Crystal; System; Theory; Remark; Result
NEt3 adsorbed on bare Ru(0001); coverage 0.99 per nm², intact; rev-vdW-DF2; -; d_min(N_ads-Ru_surf) 2.41 angstrom
low-density a-InGaZnO4 (ρ = 4.75 g/cm³); "O atom (bonded to 2 In and 1 Zn; 3.36 Å from the defect) at an O vacancy (charge 0; the missing O was bonded to 2 In and 1 Ga; nearest metals In at 1.7 Å, Ga at 1.7 Å, In at 1.8 Å, Zn at 3.4 Å and In at 3.8 Å)"; HSE06 on r2SCAN geometries; "such values missed their lab check; a learned potential made the glass"; electric quadrupole coupling constant C_Q of the O-17 nucleus 3.29 MHz
amorphous InGaZnO_x (In/Ga/Zn molar ratio 5/1/3); O atom (neighbours In at 2.11 Å (which has 6 O), In at 2.12 Å (6 O), In at 2.21 Å (6 O)), defect-free, quenched sample 1, 1 eV broadening, energy scale calibrated to ZnO's measured peak; LAK with a full core hole on r2SCAN geometries; "such values missed their lab check; a learned potential made the glass"; oxygen K-edge absorption peak energy (5th of 5 peaks) 547.2 eV
amorphous form of In2O3; "O atom (of a hydroxyl; neighbours In at 2.16 Å (which has 5 O), In at 2.43 Å (6 O), In at 2.44 Å (6 O); H at 0.978 Å; 0.98 Å from the defect) at interstitial H (charge -1; as a hydroxyl; nearest metals In at 2.7 Å, In at 2.7 Å, In at 2.8 Å, In at 3.0 Å and In at 3.1 Å)"; r2SCAN; "not checked against measurements; a learned potential made the glass; it may ionize in a larger cell; metals trap two of the electrons, and in HSE06 such forms are almost never as stable as charge +1; without the cell's charged background, about 0.2 eV higher per unit of positive charge; with the core hole its sign may differ"; "ΔE_B(O 1s, initial state) with respect to the pristine-film O average 0.50 eV; O 1s binding energy shift in the initial-state approximation, relative to the same atom without the defect 0.62 eV"